compound	case	theory	remark	C_Q (e²qQ/h) of ¹⁷O [MHz]	ηQ
low-density a-InGaZnO4 (ρ = 4.75 g/cm³)	O atom (bonded to 2 Ga and 1 Zn; 2.76 Å from the defect) at an O vacancy holding one H (charge -1; as H on metal; the missing O was bonded to 2 In and 1 Ga; nearest metals Ga at 1.7 Å, In at 1.9 Å, Ga at 3.3 Å, Zn at 3.6 Å and In at 3.7 Å)	r2SCAN	such values missed their lab check; a learned potential made the glass; it may ionize in a larger cell; metals trap two of the electrons, and in HSE06 such forms are almost never as stable as charge +1	5.05	0.44